Simulation summary

With RPBE//rev-vdW-DF2, we obtain for acetylacetonate ligand loss from AlH2(acac)* on Al-terminated Ni2Al3(10-11), leaving AlH2* and acac* on the surface (acac: acetylacetonate) (remark: this method puts whole depositions too far uphill; a bond is so stretched that an adsorbate may be little more than its pieces) an energy of reaction with all species adsorbed separately of 0.38 eV.
With RPBE//rev-vdW-DF2, we obtain for the reaction Al(hfac)I2* → AlI2* + hfac* on Al/Cu-terminated θ-CuAl2(101) (hfac: hexafluoroacetylacetonate) (remark: this method puts whole depositions too far uphill; the surface itself rearranges) an energy of reaction with all species adsorbed separately of 0.50 eV.
Calculations on the reaction Al-N + CH3OH → Al-OCH3 + H-N of one molecule with one Al-N bond in amorphous AlN (at one 1.86 Å bond picked for a low transition state, with the attacked Al bonded to 4 N, and the leaving N to 4 Al at angles of 86°, 107° and 162° to the bond) with rev-vdW-DF2 on r²SCAN+rVV10 geometries (remark: the same calculation in r2SCAN+rVV10 missed its lab check on reaction energies; a learned potential made the glass; other bonds change too; the search is unsure in glasses with a metal; the molecule falls apart with no barrier; the attacked bond doesn't fully break) yield an energy of the product minus that of the free molecule plus the empty glass of 1.88 eV.
Calculations on the reaction Al(C2H5)(CH3)* → Al(CH3)* + C2H5* on Al-terminated D023-ZrAl3(110) with optB88-vdW//rev-vdW-DF2 (remark: this method puts whole depositions too far uphill) yield an energy of reaction with all species adsorbed separately of -0.17 eV.
Calculations on the reaction O-H* + O-Al(OMe)2* → (O)2Al(OMe)* + MeOH (later ligand exchange; following O-H* + Al(OMe)3 → O-Al(OMe)2* + MeOH; the grafted Al is bonded to one O and two OH of the surface) on hydroxylated α-Al2O3(0001), with 15.3 bridging OH per nm² (computational cell spanning 1.37 nm^2) with r²SCAN+rVV10 (remark: not checked against measurements) yield a reaction energy to the separated products of 0.64 eV, an energy of reaction to the adsorbed products, without desorption of -0.11 eV and a gaseous product desorption energy of 0.75 eV.
Calculations on the reaction Si-H + CH3OH → Si-OCH3 + H2 of one molecule with one Si-H bond in hydrogenated amorphous silicon, with 10% H (modelled as H12Si108) (at one 1.5 Å bond picked as typical, with the attacked Si bonded to H at 1.50, Si at 2.38, Si at 2.39 and Si at 2.41 Å, and the leaving H to 1 Si) with r²SCAN on r²SCAN+rVV10 geometries (remark: the same calculation in r2SCAN+rVV10 missed its lab check on reaction energies; a learned potential made the glass; some cells of the glass have a lower form) yield a reaction energy (relative to the gas-phase molecule and pristine glass, by-product in the gas phase, negative if exothermic) of 0.38 eV.
Calculations on surface-bound SiI2N(C(CH3)(NCH(CH3)2))(CH(CH3)2) splitting into surface-bound iPr-amd and SiI2 on NiSi(010) with Ni/Si termination (axes b < a < c) (iPr-amd: N,N'-diisopropylacetamidinate) with r²SCAN+rVV10//rev-vdW-DF2 (remark: not checked against measurements) yield an energy of reaction with all species adsorbed separately of -1.34 eV.
Calculations on the reaction RuH2(PF3)4* → RuH(PF3)4* + H* on Al/Ru-terminated RuAl(110) with r²SCAN+rVV10//rev-vdW-DF2 (remark: this method puts whole depositions too far uphill; a pose with a barely broken bond is lower; the slab's lower magnetic state isn't used) yield an energy of reaction with all species adsorbed separately of -2.56 eV.
With RPBE//rev-vdW-DF2, we obtain for the reaction CH2CCH* → CHCCH* + H* on Ir(100) (remark: not checked against measurements) an energy of reaction with all species adsorbed separately of 0.43 eV.
Calculations on the reaction CH3* + H* → CH4(g) (recombinative desorption) at an atom of a step's edge and a top atom bonded to it (C-CH3 and Si-H) on H-precovered 4H-SiC(0001) surface with bilayer steps, bare only where the reaction needs open sites (2.62 nm² simulation cell) with rev-vdW-DF2//r²SCAN+rVV10 (remark: not checked against measurements) yield a ΔE_rxn (separated products) of 1.74 eV.
Calculations on the etch step (*N)SiF3 + H2S(g) → *NH + SiF3(SH)(g) (H2S breaking the last Si-N back bond; once the site has reacted with 2 HF; the site also has a dative bond) on β-Si3N4(0001) with 6.0 NH2 and 6.0 NH per nm² (1.50 nm² cell) with RPBE//r²SCAN+rVV10 (remark: not checked against measurements; other bonds change too; the reference surface relaxed to a lower form) yield a reaction energy ΔEr (free reactants → free products) of -0.24 eV, a ΔE (separated reactants → adsorbed products) of -0.11 eV and a desorption energy of the gas-phase product of -0.13 eV.
With RPBE//rev-vdW-DF2, we obtain for N2O* → N2* + O* on Ru(0001) at a MeCp precoverage of 1.9 nm⁻² (periodic surface cell of 1.59 square nanometres) (remark: not checked against measurements) an energy of reaction with all species adsorbed separately of -2.90 eV.